Compound; Symmetry; Case; Theory; Remark; Average distance from each atom to its closest neighbor [Å]; Geometric slab thickness excluding atomic radii [Å]; Minimum interatomic distance [Å]
2-MnP4; P-1; (010) surface, 5.4 Å film; GGA-PBE; doubtful; 2.210; 3.602; 2.201